cubic PoO<sub>2</sub>(111) contacted by fcc Au(111) was studied in r2SCAN+rVV10 with HSE06 band edges (remark: this method failed a lab check: a barrier's change between two metals on one substrate), where its φ<sub>Bp</sub> equals 1.89 eV.